aminated (001)-oriented monoclinic HfO2 with surface densities of 3.8 nm⁻² for bridging NH2 and 3.8 nm⁻² for bridging OH, O atom (bonded to O, and to Hf of the surface; accepting an H bond from N) of intact adsorbed O3, coverage 0.95 × 10¹⁴ cm⁻² | r2SCAN on r2SCAN+rVV10 geometries (remark: the surface is metastable, as it has a lower form; at best metastable, as a reacted form is lower; a bond of the surface opens) | Bader charge of O (ground state): -0.60 e | Bader charge of O (with the core hole, counting its charge): -0.32 e | adsorbate's gain of Bader electrons with the core hole (which overstates the charge transfer): 0.35